Computed values

When orthorhombic Sr₃Cu₂O₅ (Immm, orthorhombic) is calculated with GAM (remark: doubtful: it includes the strain energy of another functional's geometry), the ΔH_f is -1.57 eV per atom.
When monoclinic Pt₂SSe₂Te (P2₁, monoclinic) is calculated with r2SCAN-L (remark: doubtful: it includes the strain energy of another functional's geometry), the ΔH_f is -0.29 eV per atom.
We ran MS2 on monoclinic SrScAgTe₃ (P2₁/m, monoclinic) (remark: doubtful: it includes the strain energy of another functional's geometry) and found that its ΔH_f is -1.20 eV per atom.
When tetragonal Hf₂Rh₂Au (P4/mbm, tetragonal) is calculated with BEEF-vdW (remark: doubtful: it includes the strain energy of another functional's geometry), the ΔH_f is -0.71 eV per atom.
When orthorhombic Au₃AgSn₂ (Cmcm, orthorhombic) is calculated with vdW-DF3-opt2 (remark: doubtful: it includes the strain energy of another functional's geometry), the ΔH_f is -0.07 eV per atom.
We ran r2SCAN+SOC on monoclinic Sc₃Ta₂NbC₆ (C2/m, monoclinic) (remark: doubtful: it includes the strain energy of another functional's geometry) and found that its ΔH_f is -0.87 eV per atom.
When YAu3 (Pmmn) is calculated with PET-OMAD-S (machine-learned potential), the ΔH_f is -0.72 eV per atom.
When orthorhombic IrCuB (Fdd2, orthorhombic) is calculated with r2SCAN+SOC (remark: doubtful: it includes the strain energy of another functional's geometry), the ΔH_f is -0.20 eV per atom.